Simulation summary

crystal & space group & functional & remark & mixing energy relative to Ba$_3$InGaSn$_2$ and Sr$_3$InGaSn$_2$ in the Imm2 structure [meV/atom] \\
\hline
Sn$_2$GaInSr$_2$Ba & Imm2 & MS0 & doubtful: it includes the strain energy of another functional's geometry & 9.821 \\